First-principles data

- Mo_6/MgO(100) (clean surface), most stable 3D or vertical isomer: r2SCAN+rVV10 r$_{min}$(Mo-Mo) within the cluster 2.19 Å, distance to the nearest surface O atom 2.11 Å, cluster net charge from Bader analysis -0.12 e, net spin magnetization of the cluster by Hirshfeld partitioning 0.0 μ_B, cluster–support adhesion energy, E$_{adh}$ (gas-phase cluster fixed in the adsorbed geometry as reference, positive for binding) 4.01 eV
- Mo_5/TiN(100) (clean surface), most stable 3D or vertical isomer: r2SCAN+rVV10 (remark: the program warned about an electronic state) r$_{min}$(Mo-Mo) within the cluster 2.46 Å, distance to the nearest surface N atom 2.02 Å, cluster net charge from Bader analysis 0.33 e, net spin magnetization of the cluster by Hirshfeld partitioning 0.0 μ_B, cluster–support adhesion energy, E$_{adh}$ (gas-phase cluster fixed in the adsorbed geometry as reference, positive for binding) 10.22 eV
- Mo_3 cluster on α-Al$_{2}$O$_{3}$(0001) hydroxylated with 15.3 bridging OH per nm², lowest in energy among the flat-lying isomers: r2SCAN+rVV10 (remark: the flat form isn't level) r$_{min}$(Mo-Mo) within the cluster 2.16 Å, distance to the nearest surface O atom 2.18 Å, cluster net charge from Bader analysis 0.17 e, net spin magnetization of the cluster by Hirshfeld partitioning 1.7 μ_B, cluster–support adhesion energy, E$_{adh}$ (gas-phase cluster fixed in the adsorbed geometry as reference, positive for binding) 2.33 eV
- molybdenum cluster (3 atoms) on SiO$_{2}$ (α-cristobalite, (101) surface, 4.9 NH$_{2}$ per nm²), most stable 3D or vertical isomer: r2SCAN+rVV10 (remark: may include a change of the surface itself; the program warned about an electronic state; the surface is metastable, as it has a lower form) r$_{min}$(Mo-Mo) within the cluster 2.15 Å, distance to the nearest surface N atom 2.28 Å, cluster net charge from Bader analysis 0.02 e, net spin magnetization of the cluster by Hirshfeld partitioning 1.8 μ_B, cluster–support adhesion energy, E$_{adh}$ (gas-phase cluster fixed in the adsorbed geometry as reference, positive for binding) 2.32 eV
- Mo_2 cluster on Si(100)-(2×1) with H on both dimer atoms, one apiece, lowest-energy structure found, surface reactions included: r2SCAN+rVV10 (remark: it reacts with the surface, and a lower structure may well be missing) r$_{min}$(Mo-Mo) within the cluster 2.22 Å, distance to the nearest surface H atom 1.70 Å, cluster net charge from Bader analysis 1.22 e, net spin magnetization of the cluster by Hirshfeld partitioning 0.0 μ_B, cluster–support adhesion energy, E$_{adh}$ (gas-phase cluster fixed in the adsorbed geometry as reference, positive for binding) 3.91 eV
- 2-atom Mo cluster on Ru(0001), with a full layer of H in fcc hollows, lowest-energy structure found, surface reactions included: r2SCAN+rVV10 (remark: it reacts with the surface, and a lower structure may well be missing) r$_{min}$(Mo-Mo) within the cluster 2.33 Å, distance to the nearest surface H atom 1.89 Å, cluster net charge from Bader analysis 1.61 e, net spin magnetization of the cluster by Hirshfeld partitioning 0.0 μ_B, cluster–support adhesion energy, E$_{adh}$ (gas-phase cluster fixed in the adsorbed geometry as reference, positive for binding) 6.33 eV
- Mo_4 adsorbed on pristine CoSi$_{2}$(111) with an outermost Si-Co-Si trilayer, most stable 3D or vertical isomer: r2SCAN+rVV10 r$_{min}$(Mo-Mo) within the cluster 2.44 Å, distance to the nearest surface Si atom 2.44 Å, cluster net charge from Bader analysis 1.38 e, net spin magnetization of the cluster by Hirshfeld partitioning 0.5 μ_B, cluster–support adhesion energy, E$_{adh}$ (gas-phase cluster fixed in the adsorbed geometry as reference, positive for binding) 15.09 eV
- 5-atom Mo cluster on bare C54-TiSi2(001), most stable 3D or vertical isomer: r2SCAN+rVV10 (remark: the thin slab distorts; the surface is metastable, as it has a lower form) r$_{min}$(Mo-Mo) within the cluster 2.42 Å, distance to the nearest surface Si atom 2.42 Å, cluster net charge from Bader analysis -0.46 e, net spin magnetization of the cluster by Hirshfeld partitioning 0.0 μ_B, cluster–support adhesion energy, E$_{adh}$ (gas-phase cluster fixed in the adsorbed geometry as reference, positive for binding) 15.01 eV
- Mo_3 on one layer of hexagonal BN (h-BN), lowest in energy among the flat-lying isomers: r2SCAN+rVV10 r$_{min}$(Mo-Mo) within the cluster 2.21 Å, distance to the nearest surface N atom 2.27 Å, cluster net charge from Bader analysis 0.63 e, net spin magnetization of the cluster by Hirshfeld partitioning 1.8 μ_B, cluster–support adhesion energy, E$_{adh}$ (gas-phase cluster fixed in the adsorbed geometry as reference, positive for binding) 1.74 eV
- Mo_4 cluster on monolayer MoTe$_{2}$, most stable 3D or vertical isomer: r2SCAN+rVV10 r$_{min}$(Mo-Mo) within the cluster 2.20 Å, distance to the nearest surface Te atom 2.59 Å, cluster net charge from Bader analysis 0.81 e, net spin magnetization of the cluster by Hirshfeld partitioning 0.0 μ_B, cluster–support adhesion energy, E$_{adh}$ (gas-phase cluster fixed in the adsorbed geometry as reference, positive for binding) 4.57 eV
- Mo_4 cluster adsorbed on Ta(110), most stable 3D or vertical isomer: r2SCAN+rVV10 r$_{min}$(Mo-Mo) within the cluster 2.28 Å, distance to the nearest surface Ta atom 2.52 Å, cluster net charge from Bader analysis -0.81 e, net spin magnetization of the cluster by Hirshfeld partitioning 0.0 μ_B, cluster–support adhesion energy, E$_{adh}$ (gas-phase cluster fixed in the adsorbed geometry as reference, positive for binding) 13.63 eV
- a 3-atom Mo cluster on monolayer MoS2, lowest heaped or upright form: r2SCAN+rVV10 r$_{min}$(Mo-Mo) within the cluster 2.07 Å, distance to the nearest surface S atom 2.34 Å, cluster net charge from Bader analysis 0.96 e, net spin magnetization of the cluster by Hirshfeld partitioning 0.9 μ_B, cluster–support adhesion energy, E$_{adh}$ (gas-phase cluster fixed in the adsorbed geometry as reference, positive for binding) 3.32 eV
- Mo_5 cluster adsorbed on Mo(110), lowest in energy among the flat-lying isomers: r2SCAN+rVV10 r$_{min}$(Mo-Mo) within the cluster 2.47 Å, distance to the nearest surface Mo atom 2.40 Å, cluster net charge from Bader analysis -0.49 e, net spin magnetization of the cluster by Hirshfeld partitioning 0.0 μ_B, cluster–support adhesion energy, E$_{adh}$ (gas-phase cluster fixed in the adsorbed geometry as reference, positive for binding) 18.68 eV
- Mo_4/TaC(100) (clean surface), lowest in energy among the flat-lying isomers: r2SCAN+rVV10 r$_{min}$(Mo-Mo) within the cluster 2.47 Å, distance to the nearest surface C atom 2.02 Å, cluster net charge from Bader analysis 0.57 e, net spin magnetization of the cluster by Hirshfeld partitioning 0.8 μ_B, cluster–support adhesion energy, E$_{adh}$ (gas-phase cluster fixed in the adsorbed geometry as reference, positive for binding) 11.85 eV
- a 4-atom Mo cluster on bare AlN(10-10), lowest flat-lying form: r2SCAN+rVV10 (remark: the flat form isn't level) r$_{min}$(Mo-Mo) within the cluster 2.11 Å, distance to the nearest surface N atom 2.07 Å, cluster net charge from Bader analysis 0.41 e, net spin magnetization of the cluster by Hirshfeld partitioning 1.6 μ_B, cluster–support adhesion energy, E$_{adh}$ (gas-phase cluster fixed in the adsorbed geometry as reference, positive for binding) 9.13 eV
- Mo_5/NiAl(110) (clean surface), lowest in energy among the flat-lying isomers: r2SCAN+rVV10 r$_{min}$(Mo-Mo) within the cluster 2.16 Å, distance to the nearest surface Ni atom 2.44 Å, net spin magnetization of the cluster by Hirshfeld partitioning 0.7 μ_B, cluster–support adhesion energy, E$_{adh}$ (gas-phase cluster fixed in the adsorbed geometry as reference, positive for binding) 11.96 eV
- Mo_2 cluster on a 1T-SnS$_{2}$ monolayer, lowest in energy among the flat-lying isomers: r2SCAN+rVV10 (remark: the flat form isn't level) r$_{min}$(Mo-Mo) within the cluster 2.24 Å, distance to the nearest surface S atom 2.32 Å, cluster net charge from Bader analysis 1.57 e, net spin magnetization of the cluster by Hirshfeld partitioning 1.3 μ_B, cluster–support adhesion energy, E$_{adh}$ (gas-phase cluster fixed in the adsorbed geometry as reference, positive for binding) 4.21 eV
- Mo_2 cluster adsorbed on Ir(111), lowest in energy among the flat-lying isomers: r2SCAN+rVV10 r$_{min}$(Mo-Mo) within the cluster 2.51 Å, distance to the nearest surface Ir atom 2.33 Å, cluster net charge from Bader analysis 1.28 e, net spin magnetization of the cluster by Hirshfeld partitioning 0.9 μ_B, cluster–support adhesion energy, E$_{adh}$ (gas-phase cluster fixed in the adsorbed geometry as reference, positive for binding) 7.78 eV
- Mo_6 on bare β-Mo$_{2}$N-type tetragonal W$_{2}$N(001), most stable 3D or vertical isomer: PBEsol (remark: the surface is metastable, as it has a lower form) r$_{min}$(Mo-Mo) within the cluster 2.39 Å, distance to the nearest surface N atom 2.04 Å, cluster net charge from Bader analysis 0.55 e, net spin magnetization of the cluster by Hirshfeld partitioning 0.0 μ_B, cluster–support adhesion energy, E$_{adh}$ (gas-phase cluster fixed in the adsorbed geometry as reference, positive for binding) 19.56 eV
- Mo_2 cluster on a 1T-HfS$_{2}$ monolayer, lowest in energy among the flat-lying isomers: r2SCAN+rVV10 r$_{min}$(Mo-Mo) within the cluster 2.17 Å, distance to the nearest surface S atom 2.39 Å, cluster net charge from Bader analysis 1.08 e, net spin magnetization of the cluster by Hirshfeld partitioning 0.0 μ_B, cluster–support adhesion energy, E$_{adh}$ (gas-phase cluster fixed in the adsorbed geometry as reference, positive for binding) 3.17 eV
- supported Mo cluster (4 atoms) on clean TiO$_{2}$(110) in the rutile structure, lowest in energy among the flat-lying isomers: r2SCAN+rVV10 (remark: depends on the slab's thickness) r$_{min}$(Mo-Mo) within the cluster 2.33 Å, distance to the nearest surface O atom 2.01 Å, cluster net charge from Bader analysis 2.41 e, net spin magnetization of the cluster by Hirshfeld partitioning 1.9 μ_B, cluster–support adhesion energy, E$_{adh}$ (gas-phase cluster fixed in the adsorbed geometry as reference, positive for binding) 8.21 eV
- 6-atom Mo nanocluster on adsorbate-free beta-Mo$_{2}$N(001), lowest in energy among the flat-lying isomers: PBEsol r$_{min}$(Mo-Mo) within the cluster 2.28 Å, distance to the nearest surface N atom 2.03 Å, cluster net charge from Bader analysis 0.59 e, net spin magnetization of the cluster by Hirshfeld partitioning 0.0 μ_B, cluster–support adhesion energy, E$_{adh}$ (gas-phase cluster fixed in the adsorbed geometry as reference, positive for binding) 17.55 eV
- a 4-atom Mo cluster on Ag(111), lowest flat-lying form: r2SCAN+rVV10 r$_{min}$(Mo-Mo) within the cluster 2.28 Å, distance to the nearest surface Ag atom 2.79 Å, cluster net charge from Bader analysis 0.89 e, net spin magnetization of the cluster by Hirshfeld partitioning 0.2 μ_B, cluster–support adhesion energy, E$_{adh}$ (gas-phase cluster fixed in the adsorbed geometry as reference, positive for binding) 6.42 eV
- 2-atom Mo cluster on hydroxylated monoclinic HfO2(-111), with 2.3 terminal OH and 2.3 bridging OH per nm², most stable 3D or vertical isomer: r2SCAN+rVV10 r$_{min}$(Mo-Mo) within the cluster 2.00 Å, distance to the nearest surface O atom 2.27 Å, cluster net charge from Bader analysis 0.17 e, net spin magnetization of the cluster by Hirshfeld partitioning 0.4 μ_B, cluster–support adhesion energy, E$_{adh}$ (gas-phase cluster fixed in the adsorbed geometry as reference, positive for binding) 1.30 eV